First-principles data

## BiGaO3 (Cm, #8)
AK13 results
CBM effective mass: 0.51 mₑ

## AuBrRb2 (R3m, #160)
r2SCAN meta-GGA results
CBM effective mass: 0.41 mₑ

## In2S3Se3Y2 (P1, #1)
BEEF-vdW results
CBM effective mass: 0.31 mₑ

## NaSr2InI5Br (P1)
r2SCAN meta-GGA results
CBM effective mass: 0.91 mₑ